{"formula": "Ru(0001) fully covered with fcc-site H", "case": "surface Ru atom (bonded to 3 H and 9 Ru, and to Si of the adsorbate; 0.1 Å above the adsorbate-free surface's top heavy atom) beside intact adsorbed SiH3(NMe2), coverage 0.99 per nm²", "xc": "RPBE ΔSCF on r2SCAN+rVV10 geometries", "remark": "its lab check passed, but had no case like this", "Ru 3d5/2 core-level binding energy relative to EF (calibrated against one experimental peak) [eV]": 279.78, "Ru 3d5/2 binding energy shift relative to the substrate peak [eV]": -0.21}